First-principles data

According to PBEsol, PbCd5Te2S4 (space group P1, no. 1) has a ΔE_f of -0.48 eV/atom. According to MACE-MPA-0 (machine-learned potential), MgYNO (space group Pmc21, no. 26) has a ΔE_f of -2.12 eV/atom. At the LDA level, Sr2CaI6 (space group P-62m, no. 189) shows a ΔE_f of -2.03 eV/atom. According to PET-OMAD-S (machine-learned potential), Al6P4AsSb (space group P3m1) has a ΔE_f of -0.43 eV/atom.